Computed values

PBEsol gives monoclinic Al3InN3Sb [Pm] (using the InAl3N3As cell parameters) (remark: without LO-TO splitting) an ω_max(Γ) of 759 cm⁻¹.
PBEsol gives hexagonal AlNaPH [P63mc] (pressurized to 5 GPa) (remark: without LO-TO splitting) an ω_max(Γ) of 1684 cm⁻¹.
PBEsol predicts that monoclinic KCsAs2O4 [C2] (remark: without LO-TO splitting) has an ω_max(Γ) of 679 cm⁻¹.
PET-OMat-S+D3(BJ) (machine-learned potential) gives trigonal Sn3Ti2S4Se6 [P3m1] (remark: without LO-TO splitting) an ω_max(Γ) of 340 cm⁻¹.
MEAM (force field) gives Pd4Ni [I4/mmm] (-1% uniaxial strain along [110]) (remark: without LO-TO splitting) an ω_max(Γ) of 226 cm⁻¹.
PBEsol predicts that hexagonal Zn2Na2PAs [P-6m2] (remark: without LO-TO splitting) has an ω_max(Γ) of 310 cm⁻¹.
HSE06 predicts that YCo4Ga [F-43m] (remark: without LO-TO splitting) has an ω_max(Γ) of 307 cm⁻¹.
r2SCAN predicts that tetragonal Ga6ZnCa [P4/mmm] (remark: without LO-TO splitting) has an ω_max(Γ) of 208 cm⁻¹.
PET-OMat-S (machine-learned potential) predicts that orthorhombic RhCoW2 [Pmm2] (remark: without LO-TO splitting) has an ω_max(Γ) of 222 cm⁻¹.
HSE06 predicts that orthorhombic HfLa2N [Immm] (remark: without LO-TO splitting) has an ω_max(Γ) of 478 cm⁻¹.
HSE06 gives rhombohedral AgGePSe [R3m] (remark: without LO-TO splitting) an ω_max(Γ) of 377 cm⁻¹.
PBEsol gives orthorhombic Al3GaSb3As [Pmm2] (-0.75% (100) biaxial strain) (remark: without LO-TO splitting) an ω_max(Γ) of 345 cm⁻¹.
r2SCAN predicts that rhombohedral CrCuSe2 [R3m] (remark: without LO-TO splitting) has an ω_max(Γ) of 287 cm⁻¹.
LDA predicts that PbFCl-type LaSeF [P4/nmm] (remark: without LO-TO splitting) has an ω_max(Γ) of 304 cm⁻¹.
r2SCAN gives rhombohedral Ga4InN3As2 [R3m] (remark: without LO-TO splitting) an ω_max(Γ) of 629 cm⁻¹.
MACE-MPA-0 (machine-learned potential) predicts that hexagonal GaRuMg2 [P63/mmc] (remark: without LO-TO splitting) has an ω_max(Γ) of 274 cm⁻¹.